Calculated properties

Q: What does r2SCAN+rVV10 give for NaLi<sub>3</sub>TiTeSe<sub>3</sub> [P2<sub>1</sub>]?
A: The magnetic moment per atom is 0.0 μB/atom.

Q: What does r2SCAN+rVV10 give for SnN<sub>2</sub> [Pa-3]?
A: The magnetic moment per atom is 0.0 μB/atom.

Task: estimate the HSE06+D3 result for Cs<sub>2</sub>LiCuTe<sub>2</sub> [Pccm].
Answer: magnetic moment per atom 0.0 μB/atom

Task: estimate the r2SCANh result for Ag<sub>7</sub>AuP<sub>8</sub>N<sub>16</sub> [P-4].
Answer: magnetic moment per atom 0.0 μB/atom

Task: estimate the r2SCAN+rVV10 result for Lu2BiScS6 [C2/m].
Answer: magnetic moment per atom 0.0 μB/atom

Q: What does r2SCAN meta-GGA give for Pd<sub>5</sub>AgAu<sub>3</sub>In [C2/m]?
A: The magnetic moment per atom is 0.0 μB/atom.

Q: What does HSE06 hybrid DFT give for BiGaO<sub>4</sub> [Cmmm]?
A: The magnetic moment per atom is 0.0 μB/atom.

Task: estimate the r2SCAN meta-GGA result for Ca2Sn3GeP4 [C2/m].
Answer: magnetic moment per atom 0.0 μB/atom

Task: estimate the r2SCAN+rVV10 result for HgIn2SiSe4S2 [P-4].
Answer: magnetic moment per atom 0.0 μB/atom

Q: What does r2SCAN+rVV10 give for Mg3Si4H4Br6 [P-3m1]?
A: The magnetic moment per atom is 0.0 μB/atom.

Q: What does r2SCAN meta-GGA give for Al2Te3 [I-42d]?
A: The magnetic moment per atom is 0.0 μB/atom.

Task: estimate the r2SCAN+D4 result for Sb<sub>2</sub>As<sub>2</sub>OSe<sub>2</sub>S<sub>3</sub> [P2<sub>1</sub>].
Answer: magnetic moment per atom 0.0 μB/atom

Task: estimate the r2SCAN meta-GGA result for Mg4ScHf3N8 [R-3m].
Answer: magnetic moment per atom 0.0 μB/atom

Task: estimate the r2SCAN meta-GGA result for Th<sub>4</sub>Te<sub>5</sub> [I4/m].
Answer: magnetic moment per atom 0.0 μB/atom

Task: estimate the r2SCAN+rVV10 result for Y<sub>2</sub>Zr<sub>5</sub>O<sub>12</sub>S [P2<sub>1</sub>/m].
Answer: magnetic moment per atom 0.0 μB/atom

Q: What does r2SCAN+rVV10 give for TiTaO<sub>3</sub>F<sub>3</sub> [Pnma]?
A: The magnetic moment per atom is 0.0 μB/atom.